First-principles data

Q: What does PET-OMat-S (machine-learned potential) give for ScPtCdAl (F-43m)?
A: The volume is 18.0 Å³/atom.

Q: What does r²SCAN+D3(BJ)-ATM give for orthorhombic potassium lithium gold sulfide (KLiAu2S2) (No. 38) (+1.6% isotropic strain within the (001) plane)?
A: The lowest zone-center optical phonon frequency (negative if imaginary) is -171.9 1/cm.

Q: What does PET-MAD-S 1.6 (machine-learned potential) give for orthorhombic Cs2Pb2Cl3I3 (No. 25)?
A: The volume is 43.9 Å³/atom.

Task: estimate the PBE+D3(BJ) result for orthorhombic ordered Ga0.5Al0.5P (No. 26) (uniaxial [001] strain of +1.2%).
Answer: hole conductivity effective mass (directional harmonic mean) 0.345 m_e